When sulvanite-type Cu3VTe4 (temperature: 600, bands: hse06, carriers: electrons, doping: 19) is calculated with perturbation theory (r2SCAN), the electronic contribution to the dielectric constant as entered in AMSET is 10.7. When monoclinic Au2SbAsTe2 (Cc) (temperature: 600, bands: hse06, carriers: electrons, doping: 19) is calculated with perturbation theory (r2SCAN), the electronic contribution to the dielectric constant as entered in AMSET is 32.2. When cubic Ba2AuP (barium gold phosphide) (Fm-3m) (temperature: 600, bands: hse06, carriers: electrons, doping: 19) is calculated with perturbation theory (r2SCAN), the electronic contribution to the dielectric constant as entered in AMSET is 14.7. We ran perturbation theory (r2SCAN) on rhombohedral LuInS2 (lutetium indium sulfide) (R-3m) (temperature: 300, bands: hse06, carriers: electrons, doping: 19) and found that its electronic contribution to the dielectric constant as entered in AMSET is 8.0. When orthorhombic AgHgInSe3 (silver mercury indium selenide) (C2221) (temperature: 600, bands: hse06, carriers: electrons, doping: 19) is calculated with perturbation theory (r2SCAN), the electronic contribution to the dielectric constant as entered in AMSET is 7.9. When tetragonal Nb2Co2InBi intermetallic (I-42d) (temperature: 900, bands: hse06, carriers: electrons, doping: 19) is calculated with perturbation theory (r2SCAN), the electronic contribution to the dielectric constant as entered in AMSET is 23.4. When Ra2SiSb4 (I-42d) (temperature: 300, bands: hse06, carriers: electrons, doping: 19) is calculated with perturbation theory (r2SCAN), the electronic contribution to the dielectric constant as entered in AMSET is 12.1. When cubic antiperovskite Ca3BiN is calculated with perturbation theory (r2SCAN), the electronic contribution to the dielectric constant as entered in AMSET is 9.7.